[r²SCAN] LiRuGe (Cmcm, no. 63), (010)-oriented surface: work function Φ = 2.98 eV
[GGA-PBE] PtBe (P6₃/mmc, no. 194), (101̄2)-oriented surface: work function Φ = 4.90 eV
[r2SCAN+rVV10] KIrP (P4/nmm), (001) surface: work function Φ = 2.62 eV
[GGA-PBE] BaSi (Cmcm, no. 63), (010)-oriented surface: work function Φ = 1.64 eV
[GGA-PBE] Cs3Cu4Se4 (C2/m), (201) surface: work function Φ = 3.52 eV
[r²SCAN] SrNiSi (Pnma, no. 62), (001)-oriented surface, nonmagnetic calculation: work function Φ = 2.52 eV
[r2SCAN+rVV10] NbRh (P4/mmm), (112) surface: work function Φ = 3.96 eV
[r2SCAN+rVV10] Heusler YbPd₂Pb, (100)-oriented surface: work function Φ = 4.21 eV